Simulation summary

According to anisotropic Eliashberg theory in PBEsol, AcTc4Ga2 (Cmmm) has a superconducting temperature by anisotropic Eliashberg theory of 5.4 K.